We ran rev-vdW-DF2 on adsorbed OH on Mo(110) with preadsorbed I at 6.2 atoms/nm² (1.12 nm² of surface per periodic cell) and found that its shortest bond from adsorbate O to surface Mo is 2.12 Å and its O-H bond length within the adsorbate is 0.98 Å.
When a gain peak (mostly the O-H stretch of hydrogen-bonded OH bonded to Al and In) in the infrared difference spectrum (after less before, reacting groups only, field normal to the surface, 20 cm-1 line width) of the step O-AlCl2* + H2O → O-AlCl(OH)* + HCl (earlier: AlCl3 monomer binds at O-H and loses Cl as HCl) on amorphous InGaZnO4 with 6.9 OH/nm² (cell covering 1.2 square nanometres) is calculated with r2SCAN+rVV10 (remark: such values missed their lab check in r2SCAN+rVV10; one small patch, and a learned potential made the glass; noisy force constants; the product may have lower forms), the harmonic wavenumber is 3307 cm-1.
We ran HSE06 on r2SCAN geometries on an O atom (bonded to 3 Ga; 3.85 Å from the defect) at interstitial H (charge -1; as a hydroxyl; nearest metals Zn at 2.5 Å, Ga at 2.5 Å, Ga at 2.6 Å, Ga at 2.6 Å and Ga at 2.8 Å) in a-GaZnO (Ga:Zn = 5:1) (remark: such values missed their lab check; a learned potential made the glass; metals trap two of the electrons) and found that its quadrupole coupling C_Q of ¹⁷O is 5.95 MHz.
We ran r2SCAN-D4/SMD//B3LYP-D4 on the aqueous cleavage of the Si-O bond of SiF3-OTi(OH)3 (a cluster model of a silicate of Ti) by HF (3 further explicit waters, etchant at 1 mol/L, associative path) (remark: this method missed its lab check; in ωB97M-V/SMD it lies below a neighboring minimum, so is no barrier from that side; includes the metal's uptake of water; the metal may hold too few waters; forms with a further bridge, which can be much lower, were left out) and found that its Gibbs energy of the fourth transition state relative to the separated reactants (H transfer, 25 °C) is -5.6 kJ/mol.